Relaxed structures from a DFT study of P on Si's site at the Si core of the Frank partial of vacancy type in SiC (P63mc)

They can include metastable forms and reference structures, such as a clean host or a free molecule. Learned potentials proposed many of the starting structures, and made any amorphous part.

The defect in the dipole's cell (C360PSi359, net moment 1 μB), relaxed in r2SCAN:
720
Lattice="15.9459 -19.0004 0.0069 16.0182 19.0004 0.1043 0 0 12.3107" pbc="T T T"
Si 19.473 -8.433 0.047
C 14.196 -6.488 0.048
C 21.252 -8.995 0.051
Si 24.798 -8.039 0.064
C 19.481 -6.545 0.067
Si 15.981 -5.929 0.064
Si 21.236 -5.864 0.071
C 16.03 -4.059 0.097
C 21.252 -3.997 0.088
C 10.709 -3.708 0.064
Si 17.793 -3.437 0.1
Si 12.549 -3.336 0.098
C 17.87 -1.564 0.132
Si 16.129 -0.935 0.146
Si 21.351 -0.915 0.133
C 8.988 2.864 0.117
C 19.479 3.425 0.137
Si 10.732 3.746 0.149
Si 21.235 3.983 0.119
Si 16.027 4.058 0.14
C 10.688 5.604 0.113
Si 7.117 5.747 0.065
C 21.276 5.841 0.105
C 16.009 5.931 0.116
Si 12.457 6.375 0.114
Si 17.768 6.572 0.107
C 7.127 7.654 0.064
C 12.468 8.253 0.095
C 17.768 8.464 0.088
Si 10.659 8.682 0.086
Si 15.991 9.079 0.088
C 10.663 10.564 0.067
C 12.691 -1.511 0.177
Si 10.98 -0.87 0.229
C 16.115 0.931 0.171
Si 14.382 1.55 0.194
Si 19.492 1.559 0.185
C 14.29 3.41 0.154
C 11.042 0.918 0.287
C 21.222 0.935 0.264
Si 9.222 1.023 0.394
Si 6.354 0.231 1.223
C 4.492 -0.357 1.348
C 7.998 -3.318 1.406
C 2.628 -2.902 1.449
Si 4.457 -2.306 1.421
Si 0.789 0.324 1.434
C 16.783 -16.753 1.476
C 18.618 -14.2 1.522
C 13.232 -14.039 1.508
Si 15.031 -13.488 1.518
Si 20.406 -13.518 1.548
C 15.041 -11.569 1.544
C 9.726 -11.106 1.522
Si 13.285 -10.823 1.539
C 7.944 -8.39 1.503
Si 11.514 -8.148 1.54
C 6.165 -5.676 1.478
Si 7.97 -5.225 1.463
C 25.225 0.483 1.46
Si 27.169 0.534 1.533
C 6.349 2.285 1.479
Si 2.664 2.878 1.472
C 20.401 -11.587 1.574
Si 18.608 -10.995 1.562
C 18.598 -9.095 1.58
C 13.266 -8.931 1.555
C 23.924 -8.746 1.601
Si 16.83 -8.456 1.576
Si 22.118 -8.304 1.595
C 16.844 -6.566 1.6
C 22.118 -6.435 1.607
C 11.519 -6.266 1.556
Si 18.61 -5.936 1.609
Si 13.339 -5.832 1.589
Si 23.865 -5.708 1.602
C 18.646 -4.062 1.633
C 13.398 -3.983 1.633
C 23.843 -3.887 1.602
Si 15.182 -3.418 1.642
Si 20.395 -3.405 1.632
Si 9.817 -3.011 1.607
Si 25.495 -2.969 1.598
C 29.11 -2.934 1.579
Si 24.221 -1.094 1.568
C 30.894 -0.306 1.553
C 27.364 2.52 1.581
Si 29.186 3.024 1.588
Si 8.037 3.307 1.63
Si 23.883 3.776 1.59
C 8.029 5.218 1.617
C 23.922 5.626 1.603
C 18.638 5.933 1.65
Si 25.749 5.994 1.611
Si 9.776 6.097 1.644
Si 20.414 6.505 1.639
C 9.797 7.981 1.627
Si 7.982 8.375 1.605
C 15.123 8.423 1.631
C 20.418 8.387 1.621
Si 23.993 8.72 1.613
Si 13.329 8.942 1.629
Si 18.655 9.076 1.623
C 13.319 10.841 1.609
C 18.642 10.975 1.607
Si 11.51 11.3 1.604
Si 22.202 11.414 1.603
Si 16.858 11.633 1.605
C 11.496 13.215 1.594
C 16.842 13.555 1.588
Si 13.217 14.089 1.588
Si 18.639 14.173 1.58
Si 14.972 16.755 1.565
C 15.276 -1.553 1.685
C 20.486 -1.543 1.662
Si 13.549 -0.915 1.714
Si 18.723 -0.937 1.674
C 13.565 0.927 1.746
C 18.668 0.928 1.715
Si 16.939 1.563 1.711
C 11.677 3.321 1.7
C 22.082 3.309 1.667
C 16.889 3.44 1.683
Si 13.407 3.99 1.689
Si 18.632 4.061 1.674
C 13.371 5.841 1.658
Si 15.124 6.537 1.652
C 9.95 -1.18 1.798
Si 11.826 1.506 1.801
P 22.149 1.496 1.751
C 8.764 -0.069 2.043
C 7.282 -0.56 2.609
Si 7.18 -2.51 2.9
Si 3.566 0.306 2.921
C 14.043 -16.691 3.017
Si 15.875 -16.098 3.021
Si 8.847 -7.851 3.042
C 8.832 -5.951 3.02
Si 5.313 -4.948 3.009
C 5.346 -3.004 2.97
C 1.719 -0.325 2.961
Si 24.522 1.254 3.033
C 3.586 2.238 3.002
Si 5.404 2.908 3.027
C 15.914 -14.172 3.051
Si 17.713 -13.555 3.064
Si 12.381 -13.3 3.052
C 17.717 -11.636 3.094
C 12.382 -11.385 3.073
Si 15.943 -10.968 3.088
Si 21.264 -10.884 3.121
Si 10.635 -10.572 3.063
C 15.936 -9.072 3.108
C 21.252 -8.995 3.128
C 10.599 -8.68 3.072
Si 14.178 -8.366 3.101
Si 19.474 -8.433 3.124
Si 24.798 -8.039 3.142
C 14.196 -6.488 3.125
C 19.482 -6.544 3.145
C 24.8 -6.167 3.14
Si 15.982 -5.929 3.142
Si 21.237 -5.863 3.148
Si 10.661 -5.572 3.094
Si 26.522 -5.264 3.138
C 10.709 -3.708 3.142
Si 22.994 -3.311 3.141
C 26.494 -3.334 3.133
Si 28.161 -2.332 3.115
C 23.16 -1.409 3.128
C 28.07 -0.271 3.076
Si 29.964 0.355 3.092
C 24.692 3.085 3.12
Si 26.547 3.318 3.128
C 5.383 4.872 3.08
C 26.598 5.242 3.148
Si 7.117 5.747 3.143
Si 23.076 6.323 3.149
C 7.127 7.655 3.142
C 10.663 10.564 3.144
C 21.304 10.844 3.144
C 15.974 10.981 3.148
Si 14.174 11.553 3.145
Si 19.539 11.585 3.142
C 14.148 13.494 3.129
C 19.529 13.506 3.122
Si 15.929 14.188 3.124
C 15.904 16.117 3.105
Si 17.728 16.75 3.09
C 16.031 -4.058 3.175
C 21.255 -3.995 3.164
Si 17.794 -3.436 3.178
Si 12.548 -3.336 3.176
C 17.872 -1.563 3.211
Si 16.13 -0.935 3.226
Si 21.363 -0.911 3.192
C 21.268 0.941 3.241
Si 19.519 1.557 3.245
C 8.988 2.864 3.195
C 14.291 3.41 3.232
C 19.486 3.423 3.212
Si 10.732 3.746 3.228
Si 21.242 3.978 3.215
Si 16.028 4.058 3.22
C 10.688 5.605 3.191
C 21.278 5.838 3.173
C 16.009 5.93 3.194
Si 12.457 6.375 3.193
Si 17.769 6.572 3.187
C 23.076 8.198 3.15
C 12.468 8.254 3.172
C 17.768 8.463 3.166
Si 10.659 8.682 3.163
Si 21.322 8.954 3.156
Si 15.991 9.079 3.166
C 12.691 -1.511 3.256
Si 10.98 -0.87 3.308
C 16.119 0.93 3.255
Si 14.384 1.55 3.275
C 11.042 0.918 3.366
Si 9.221 1.023 3.472
Si 6.354 0.231 4.301
C 4.492 -0.357 4.426
Si 7.97 -5.225 4.541
C 7.998 -3.318 4.484
C 2.628 -2.902 4.527
Si 4.457 -2.306 4.498
Si 0.791 0.324 4.512
C 25.332 0.441 4.545
C 16.784 -16.752 4.553
C 18.618 -14.199 4.599
C 13.236 -14.035 4.586
Si 15.033 -13.486 4.595
Si 20.406 -13.517 4.626
C 15.042 -11.568 4.622
C 9.731 -11.099 4.6
Si 18.608 -10.995 4.639
Si 13.286 -10.822 4.616
C 13.266 -8.93 4.632
C 7.945 -8.388 4.581
Si 11.514 -8.148 4.617
C 11.519 -6.266 4.633
C 6.165 -5.675 4.556
Si 24.239 -1.093 4.649
C 30.899 -0.306 4.632
Si 27.225 0.521 4.615
C 6.348 2.286 4.557
Si 2.665 2.878 4.55
Si 14.974 16.755 4.643
C 20.401 -11.587 4.651
C 18.599 -9.094 4.657
C 23.925 -8.746 4.679
Si 16.83 -8.455 4.653
Si 22.118 -8.303 4.672
C 16.845 -6.565 4.677
C 22.118 -6.434 4.685
Si 18.612 -5.933 4.686
Si 13.339 -5.832 4.666
Si 23.866 -5.708 4.68
C 18.65 -4.058 4.71
C 13.398 -3.983 4.71
C 23.845 -3.887 4.679
Si 15.182 -3.418 4.719
Si 20.4 -3.396 4.707
Si 9.817 -3.012 4.684
Si 25.499 -2.973 4.675
C 29.113 -2.934 4.657
C 20.499 -1.528 4.733
Si 18.734 -0.934 4.75
C 27.376 2.522 4.66
Si 29.193 3.028 4.666
Si 8.037 3.307 4.708
C 22.099 3.352 4.743
Si 23.881 3.8 4.675
C 8.029 5.218 4.694
C 23.935 5.646 4.68
C 13.371 5.841 4.736
C 18.641 5.93 4.726
Si 25.756 6.003 4.69
Si 9.776 6.098 4.722
Si 15.124 6.537 4.73
Si 20.417 6.501 4.716
C 9.797 7.982 4.705
Si 7.982 8.375 4.683
C 15.123 8.423 4.709
C 20.419 8.385 4.697
Si 23.994 8.721 4.69
Si 13.329 8.942 4.707
Si 18.656 9.075 4.7
C 13.319 10.842 4.687
C 18.642 10.974 4.684
Si 11.51 11.3 4.681
Si 22.202 11.414 4.681
Si 16.858 11.633 4.683
C 11.496 13.216 4.671
C 16.842 13.555 4.665
Si 13.218 14.089 4.665
Si 18.639 14.173 4.657
C 15.277 -1.554 4.763
Si 13.549 -0.916 4.793
C 13.566 0.926 4.824
C 18.704 0.929 4.788
Si 22.224 1.498 4.842
Si 16.961 1.562 4.787
C 11.678 3.321 4.778
C 16.895 3.439 4.76
Si 13.408 3.99 4.767
Si 18.64 4.055 4.754
C 9.949 -1.18 4.876
Si 11.826 1.506 4.879
C 8.763 -0.07 5.12
C 7.282 -0.56 5.687
C 5.346 -3.004 6.048
Si 7.18 -2.511 5.978
C 1.72 -0.324 6.04
Si 3.566 0.306 5.999
Si 24.515 1.26 6.015
C 14.047 -16.691 6.096
Si 15.876 -16.097 6.099
C 15.915 -14.171 6.129
Si 17.714 -13.555 6.142
Si 12.385 -13.296 6.129
Si 10.638 -10.569 6.142
Si 8.847 -7.85 6.12
C 8.832 -5.95 6.097
Si 5.313 -4.948 6.087
C 3.587 2.238 6.08
Si 5.404 2.908 6.105
C 17.718 -11.635 6.171
C 12.385 -11.382 6.151
Si 15.943 -10.968 6.166
Si 21.264 -10.884 6.199
C 15.936 -9.072 6.185
C 21.252 -8.994 6.206
C 10.6 -8.677 6.15
Si 14.178 -8.365 6.178
Si 19.474 -8.432 6.202
Si 24.798 -8.039 6.219
C 14.196 -6.487 6.203
C 19.482 -6.543 6.222
C 24.8 -6.167 6.218
Si 15.983 -5.928 6.219
Si 21.236 -5.861 6.225
Si 10.661 -5.572 6.172
Si 26.523 -5.264 6.217
C 21.254 -3.992 6.241
C 10.709 -3.708 6.22
Si 22.995 -3.313 6.219
C 26.496 -3.334 6.213
Si 28.167 -2.332 6.195
C 23.164 -1.419 6.204
C 28.092 -0.272 6.161
Si 29.973 0.354 6.175
C 24.707 3.094 6.193
Si 26.552 3.325 6.206
C 5.383 4.872 6.157
C 26.605 5.249 6.224
Si 7.117 5.747 6.221
Si 23.076 6.328 6.225
C 7.127 7.655 6.219
C 23.077 8.203 6.228
C 12.468 8.254 6.25
C 17.769 8.463 6.243
Si 10.659 8.682 6.241
Si 21.322 8.954 6.233
Si 15.992 9.078 6.244
C 10.663 10.564 6.222
C 21.304 10.845 6.222
C 15.975 10.981 6.226
Si 14.175 11.553 6.223
Si 19.538 11.586 6.22
C 14.148 13.494 6.207
C 19.528 13.506 6.2
Si 15.929 14.188 6.202
C 15.905 16.117 6.184
Si 17.728 16.751 6.169
C 16.032 -4.058 6.252
Si 17.796 -3.435 6.255
Si 12.548 -3.337 6.253
C 17.877 -1.562 6.286
C 12.69 -1.511 6.333
Si 16.135 -0.935 6.301
Si 21.368 -0.906 6.282
C 16.129 0.93 6.328
Si 19.554 1.55 6.333
C 8.988 2.864 6.273
C 14.294 3.41 6.309
C 19.495 3.42 6.291
Si 10.732 3.746 6.305
Si 21.255 3.978 6.283
Si 16.031 4.057 6.297
C 10.688 5.605 6.268
C 21.279 5.843 6.255
C 16.01 5.93 6.271
Si 12.457 6.375 6.27
Si 17.771 6.571 6.263
Si 10.979 -0.871 6.385
C 11.041 0.918 6.443
C 21.294 0.921 6.37
Si 14.391 1.55 6.35
Si 9.221 1.023 6.55
Si 6.354 0.231 7.379
C 4.492 -0.357 7.504
C 16.785 -16.752 7.632
C 6.165 -5.675 7.633
Si 7.97 -5.225 7.618
C 7.998 -3.318 7.562
C 2.628 -2.902 7.605
Si 4.457 -2.306 7.576
Si 0.792 0.324 7.592
C 25.295 0.453 7.586
C 6.348 2.286 7.635
Si 2.665 2.878 7.628
C 18.618 -14.199 7.677
C 13.236 -14.036 7.663
Si 15.033 -13.487 7.673
Si 20.406 -13.517 7.703
C 15.043 -11.568 7.699
C 20.401 -11.587 7.729
C 9.731 -11.098 7.677
Si 18.608 -10.995 7.717
Si 13.287 -10.821 7.694
C 18.598 -9.094 7.735
C 13.266 -8.929 7.711
Si 16.83 -8.455 7.731
C 7.945 -8.387 7.659
Si 22.118 -8.303 7.75
Si 11.514 -8.147 7.695
C 11.52 -6.265 7.711
Si 13.339 -5.832 7.744
C 29.113 -2.934 7.737
Si 24.236 -1.097 7.721
C 30.901 -0.306 7.713
Si 27.207 0.527 7.679
C 27.373 2.522 7.736
Si 29.192 3.028 7.743
Si 23.883 3.797 7.746
C 11.496 13.216 7.75
C 16.842 13.555 7.743
Si 13.218 14.089 7.744
Si 18.639 14.173 7.735
Si 14.975 16.755 7.722
C 23.924 -8.745 7.757
C 16.845 -6.566 7.755
C 22.117 -6.433 7.762
Si 18.611 -5.934 7.764
Si 23.866 -5.709 7.758
C 18.648 -4.06 7.788
C 13.398 -3.983 7.788
C 23.845 -3.889 7.758
Si 15.183 -3.418 7.796
Si 20.399 -3.399 7.787
Si 9.817 -3.012 7.762
Si 25.499 -2.974 7.755
C 15.278 -1.553 7.839
C 20.496 -1.538 7.817
Si 18.736 -0.934 7.828
Si 8.037 3.307 7.786
C 16.896 3.439 7.837
C 22.097 3.355 7.828
Si 13.409 3.99 7.843
Si 18.642 4.054 7.828
C 8.028 5.218 7.772
C 23.935 5.645 7.754
C 13.371 5.841 7.813
C 18.642 5.93 7.804
Si 25.756 6.003 7.766
Si 9.776 6.098 7.799
Si 15.125 6.537 7.807
Si 20.417 6.504 7.792
C 9.797 7.982 7.782
Si 7.982 8.376 7.76
C 15.123 8.423 7.786
C 20.418 8.388 7.775
Si 23.995 8.723 7.768
Si 13.329 8.942 7.785
Si 18.656 9.076 7.778
C 13.319 10.842 7.765
C 18.642 10.975 7.762
Si 11.51 11.3 7.759
Si 22.202 11.414 7.758
Si 16.858 11.633 7.761
Si 13.55 -0.916 7.869
C 13.567 0.926 7.898
C 18.703 0.93 7.868
Si 16.963 1.562 7.863
C 11.678 3.321 7.855
C 9.949 -1.18 7.953
Si 11.827 1.506 7.955
Si 22.188 1.505 7.974
C 8.763 -0.07 8.198
C 7.282 -0.56 8.765
C 5.346 -3.004 9.125
Si 7.18 -2.511 9.056
C 1.719 -0.325 9.119
Si 3.566 0.306 9.078
Si 24.487 1.269 9.058
C 14.043 -16.691 9.174
Si 15.874 -16.097 9.177
C 15.914 -14.172 9.207
Si 17.713 -13.555 9.22
Si 12.383 -13.297 9.206
C 17.717 -11.635 9.249
C 12.384 -11.383 9.229
Si 15.943 -10.968 9.244
Si 10.637 -10.569 9.219
C 10.6 -8.678 9.228
Si 8.847 -7.85 9.198
C 8.832 -5.95 9.175
Si 10.661 -5.572 9.25
Si 5.313 -4.948 9.165
C 28.068 -0.27 9.235
C 3.586 2.238 9.158
Si 5.404 2.908 9.183
C 5.383 4.872 9.235
Si 17.728 16.75 9.247
Si 21.264 -10.884 9.276
C 15.936 -9.072 9.263
C 21.252 -8.995 9.283
Si 14.178 -8.365 9.256
Si 19.473 -8.433 9.28
Si 24.798 -8.039 9.298
C 14.196 -6.487 9.281
C 19.481 -6.544 9.3
C 24.8 -6.168 9.297
Si 15.982 -5.929 9.297
Si 21.236 -5.862 9.304
Si 26.522 -5.265 9.295
C 16.031 -4.058 9.33
C 21.253 -3.994 9.321
C 10.709 -3.708 9.297
Si 17.795 -3.436 9.332
Si 12.549 -3.336 9.331
Si 22.993 -3.313 9.296
C 26.494 -3.335 9.292
Si 28.161 -2.332 9.272
C 23.157 -1.418 9.281
Si 29.963 0.355 9.251
C 24.7 3.094 9.27
Si 26.546 3.323 9.283
C 26.603 5.247 9.301
C 10.688 5.605 9.346
Si 7.117 5.747 9.298
C 21.277 5.847 9.333
C 16.01 5.93 9.348
Si 23.076 6.327 9.301
Si 12.457 6.375 9.347
Si 17.77 6.571 9.339
C 7.127 7.655 9.297
C 23.077 8.202 9.305
C 12.468 8.254 9.327
C 17.769 8.463 9.32
Si 10.659 8.682 9.319
Si 21.322 8.954 9.311
Si 15.991 9.078 9.321
C 10.663 10.564 9.3
C 21.304 10.845 9.3
C 15.975 10.981 9.303
Si 14.174 11.553 9.301
Si 19.538 11.586 9.297
C 14.148 13.494 9.285
C 19.529 13.506 9.278
Si 15.929 14.188 9.28
C 15.904 16.117 9.262
C 17.874 -1.563 9.363
C 12.691 -1.511 9.41
Si 16.132 -0.935 9.378
Si 21.36 -0.91 9.364
C 16.123 0.93 9.402
Si 14.387 1.55 9.426
Si 19.535 1.552 9.42
C 8.988 2.864 9.35
C 14.292 3.41 9.386
C 19.491 3.422 9.372
Si 10.732 3.746 9.382
Si 21.249 3.985 9.36
Si 16.03 4.057 9.372
Si 10.98 -0.871 9.462
C 11.042 0.918 9.519
C 21.268 0.918 9.487
Si 9.222 1.023 9.627
Si 6.354 0.231 10.456
C 7.998 -3.318 10.639
C 4.493 -0.357 10.582
C 16.783 -16.753 10.71
C 13.233 -14.037 10.741
C 7.944 -8.389 10.737
C 6.165 -5.676 10.711
Si 7.97 -5.225 10.696
C 2.628 -2.902 10.683
Si 4.457 -2.306 10.654
Si 0.788 0.324 10.669
C 25.252 0.467 10.664
C 6.349 2.285 10.712
Si 2.664 2.878 10.706
C 18.618 -14.2 10.755
Si 15.031 -13.488 10.75
Si 20.406 -13.518 10.781
C 15.042 -11.569 10.777
C 20.401 -11.587 10.807
C 9.73 -11.1 10.755
Si 18.608 -10.995 10.795
Si 13.285 -10.822 10.772
C 18.598 -9.095 10.812
C 13.266 -8.93 10.788
C 23.924 -8.746 10.835
Si 16.83 -8.456 10.809
Si 22.118 -8.304 10.827
Si 11.513 -8.148 10.773
C 16.844 -6.566 10.833
C 22.118 -6.435 10.84
C 11.519 -6.266 10.789
Si 18.61 -5.935 10.842
Si 13.339 -5.832 10.822
Si 23.865 -5.708 10.836
C 23.843 -3.888 10.836
Si 9.817 -3.011 10.84
Si 25.496 -2.973 10.833
C 29.11 -2.933 10.814
Si 24.226 -1.098 10.797
C 30.891 -0.306 10.791
Si 27.179 0.53 10.755
C 27.365 2.52 10.814
Si 29.187 3.025 10.821
Si 23.879 3.796 10.823
C 8.029 5.218 10.85
C 23.932 5.643 10.832
Si 25.754 6.001 10.843
Si 7.982 8.375 10.838
Si 23.994 8.721 10.846
C 13.319 10.841 10.843
C 18.642 10.975 10.84
Si 11.51 11.3 10.837
Si 22.202 11.414 10.836
Si 16.858 11.633 10.838
C 11.496 13.215 10.827
C 16.842 13.555 10.821
Si 13.217 14.089 10.822
Si 18.639 14.173 10.813
Si 14.971 16.755 10.8
C 18.647 -4.061 10.866
C 13.398 -3.983 10.865
Si 15.182 -3.418 10.874
Si 20.396 -3.401 10.867
C 15.277 -1.553 10.916
C 20.488 -1.536 10.9
Si 13.549 -0.915 10.946
Si 18.726 -0.935 10.906
C 18.681 0.928 10.947
Si 16.947 1.563 10.94
Si 8.037 3.307 10.863
C 11.678 3.321 10.933
C 16.89 3.439 10.914
C 22.089 3.358 10.906
Si 13.408 3.99 10.921
Si 18.634 4.058 10.903
C 13.371 5.841 10.89
C 18.639 5.932 10.882
Si 9.776 6.097 10.877
Si 15.124 6.537 10.884
Si 20.415 6.504 10.87
C 9.797 7.981 10.86
C 15.123 8.423 10.864
C 20.418 8.387 10.854
Si 13.329 8.942 10.862
Si 18.656 9.076 10.856
C 9.95 -1.18 11.031
C 13.565 0.927 10.976
Si 11.826 1.506 11.032
Si 22.162 1.512 11.066
C 8.764 -0.07 11.275
C 7.282 -0.56 11.842
Si 7.18 -2.511 12.133
Si 5.313 -4.948 12.242
C 5.346 -3.004 12.203
C 1.719 -0.325 12.195
Si 3.566 0.305 12.154
Si 24.447 1.271 12.166
C 3.586 2.237 12.235
C 14.039 -16.692 12.251
Si 15.873 -16.098 12.254
C 15.913 -14.172 12.285
Si 17.712 -13.556 12.297
Si 12.38 -13.299 12.284
C 17.717 -11.636 12.327
C 12.382 -11.385 12.307
Si 15.942 -10.969 12.321
Si 10.635 -10.572 12.297
C 15.936 -9.073 12.341
C 10.599 -8.68 12.306
Si 14.178 -8.366 12.334
Si 8.847 -7.851 12.276
C 8.832 -5.951 12.253
Si 10.661 -5.572 12.328
Si 28.155 -2.332 12.35
C 28.045 -0.27 12.314
Si 29.955 0.356 12.329
Si 5.404 2.908 12.26
C 24.695 3.091 12.347
C 5.383 4.872 12.313
C 15.904 16.117 12.339
Si 17.728 16.75 12.324
Si 21.264 -10.884 12.354
C 24.799 -6.168 12.374
Si 26.521 -5.266 12.373
Si 22.99 -3.312 12.374
C 26.492 -3.337 12.369
C 23.15 -1.411 12.36
Si 26.541 3.32 12.359
C 26.599 5.244 12.379
Si 23.075 6.321 12.38
C 23.076 8.197 12.384
Si 21.322 8.953 12.389
C 21.304 10.844 12.377
C 15.974 10.981 12.381
Si 14.174 11.553 12.378
Si 19.538 11.585 12.375
C 14.148 13.494 12.362
C 19.529 13.506 12.355
Si 15.929 14.188 12.357
